DFT results

Compound; Symmetry; System; Theory; Calculated band gap [eV]; lab value
HfSSe; P63mc; -0.75% uniaxial strain along [1-100]; rSCAN; 1.02; -
SbCr2AlO6; R3; -; TASK; 0.86; -
tetragonal V5MnFe4; P4/mmm, No. 123; -1.5% equibiaxial strain in (001); PBEsol; 0.00; -
tetragonal La2ZrN2Se2; I4/mmm, No. 139; -; BLYP; 0.70; -
AgHg2GaSe2S2; P1; on the lattice of AgHg2InSe2S2; r2SCAN; 0.16; -
monoclinic C22H14N2; P21/c, No. 14; at 1 GPa; BEEF-vdW; 2.19; -
Y2C electride; R-3m; +2.25% shear strain between [11-20] and [0001]; WC; 0.00; unstrained Y2C (R-3m): band gap = 0 eV (metallic, no gap)
Nb8Al; I4/mmm; -; PBEsol; 0.00; -